Task: estimate the PBEsol result for Mg3HgZnS5 [R3m].
Answer: hole mass (harmonic mean over directions) 0.458 m_e

Q: What does r²SCAN give for LiTaO2 [P63/mmc]?
A: The hole mass (harmonic mean over directions) is 0.666 m_e.